Computed values

According to B3LYP-D4/C-PCM, the second reaction intermediate (IM2) in the aqueous-phase Ge–O scission of the GeO₂ model cluster GeF₃-OGe(OH)₃ by HF (3 further explicit waters, etchant at 1 mol/L, associative path; at this point: adduct) has a Ge–O(leaving group) distance of 1.835 Å. At the B3LYP-D4/C-PCM level, the second transition state for Ge–O bond cleavage in the GeO₂ cluster model GeCl₃-OGeH₃ by HF and H₃O⁺ in aqueous solution (3 further explicit waters, etchant at 1 mol/L, its parts already together, associative path; at this point: H transfer) shows a Ge–O(leaving group) distance of 1.840 Å and an imag. freq. (abs. value) of 179 cm-1. According to B3LYP-D4/C-PCM, the second TS in the aqueous Ge-O bond-breaking reaction between HCl and the Ge(OH)F₂-OGe(OH)₃ cluster model of GeO₂ (3 further explicit waters, etchant at 1 mol/L, its parts already together, associative path; at this point: Ge-O forms and H transfer) has a Ge–O(leaving group) distance of 1.810 Å, an imag. freq. (abs. value) of 64 cm-1, a d(Ge–O) of the forming bond of 2.829 Å and a bond angle between the attacking and departing groups of 76 degrees. According to B3LYP-D4/C-PCM, the third intermediate in the aqueous cleavage of the Ge-O bond of GeCl2(OH)-OGeH3 (a cluster model of GeO2) by OH⁻ (3 further explicit waters, etchant at 1 mol/L, associative path; at this point: adduct) has a Ge–O(leaving group) distance of 2.060 Å.